Substitutional vanadium in diamond cubic silicon (charge -1, spin 1, about Td symmetry, nucleus: Si with 4 Si at 2.35 to 2.36 Å, 5.95 Å from the atom with the most spin, mean of 12 alike) was studied in HSE06 (remark: the isotropic part lacks core polarization), where its smallest-magnitude principal value of the ²⁹Si hyperfine tensor equals 2.21 MHz, its middle principal silicon-29 HFC value by magnitude equals 2.30 MHz and its largest-magnitude principal value of the ²⁹Si hyperfine tensor equals 2.86 MHz.

Within HSE06, B on C's site in 4H-SiC (space group P63mc) (4H polytype, charge +1, spin 1, on the quasi-cubic site of C, about Cs symmetry, nucleus: Si with 3 C at 1.88 to 1.89 Å and 1 B at 1.93 Å, 1.93 Å from the atom with the most spin) (remark: the ground state is unsure; the isotropic part lacks core polarization) is found to have a smallest-magnitude principal value of the ²⁹Si hyperfine tensor of 17.7 MHz, a middle principal silicon-29 HFC value by magnitude of 17.8 MHz and a largest-magnitude principal value of the ²⁹Si hyperfine tensor of 18.9 MHz.